DFT results

r2SCAN+U gives iron gold rhodium oxide (FeAu2RhO4) in #166 a shear modulus of 51 GPa and a Young's modulus of 139 GPa.

r2SCAN gives magnesium mercury cadmium sulfide (Mg2HgCdS4) in #31 a density of 4.23 g/cm³, an energy above competing phases of 23 meV/atom and a cohesive energy of 3.16 eV/atom.